With r2SCAN on HSE06 geometries, we obtain for an Al substitutional on Zr adjacent to interstitial H in ordered Hf0.5Zr0.5O2 (space group No. 7) (polar orthorhombic phase, Hf and Zr in alternate (001) planes, charge -1, spin 1/2, about C1 symmetry, nucleus: Zr with 7 O at 2.06 to 2.28 Å, 3.47 Å from the atom with the most spin) (remark: hardly checked against measurements for such a metal; this charge is never the stable one; the orbital term is left out, and may be large; the isotropic part lacks core polarization; in a test radical the isotropic part was over 25% off the all-electron value) an axial ⁹¹Zr hyperfine coupling b (A∥ = a + 2b) of -2.10 MHz.

Calculations on a Cl substitutional on O adjacent to a Hf substitutional on Zr in m-ZrO2 (charge 0, spin 1/2, on the O site with 3 Zr at a mean 2.09 Å, about C1 symmetry, nucleus: Zr with 7 O at 2.06 to 2.29 Å, 5.58 Å from the atom with the most spin) with HSE06 (remark: hardly checked against measurements for such a metal; the orbital term is left out, and may be large; the isotropic part lacks core polarization) yield an axial ⁹¹Zr hyperfine coupling b (A∥ = a + 2b) of 0.30 MHz.